Hg7S4Te3 in R3m by PET-OMat-S (machine-learned potential) → atomic volume 31.1 Å³/atom
LuSc$_3$S$_4$F$_4$ in I4mm, tetragonal, +2.25% biaxial strain in the (110) plane by r²SCAN → atomic volume 14.5 Å³/atom
AuSbAs in P3m1 by r2SCAN+D4 → atomic volume 21.7 Å³/atom
Ba$_2$MgV$_2$O$_8$ in R$\bar{3}$m, rhombohedral by PET-OMat-S+D3(BJ) (machine-learned potential) → atomic volume 14.9 Å³/atom
CaRh$_2$GaSi in I4mm, tetragonal, at 5 GPa by HISS+SOC → atomic volume 16.6 Å³/atom
Pt$_9$Al$_2$Sn in P$\bar{3}$m1, trigonal by HSE → atomic volume 15.1 Å³/atom
BaAgSeF in P4/nmm, tetragonal by HSE → atomic volume 22.6 Å³/atom
Ge4SSe2Te in Cmmm by r²SCAN → atomic volume 22.6 Å³/atom
Cd$_2$Ga$_2$O$_5$ in R3m, rhombohedral by DFT-LDA → atomic volume 12.2 Å³/atom
orthorhombic LaYO3 in Pnma, at 9 GPa by GGA-PBEsol → atomic volume 14.1 Å³/atom
SrAg$_5$Ga in I$\bar{4}$m2, tetragonal by r²SCAN → atomic volume 19.9 Å³/atom
BaIn$_2$ in Imma, orthorhombic, -0.75% biaxial strain in the (001) plane by MACE-MPA-0 (machine-learned potential) → atomic volume 32.8 Å³/atom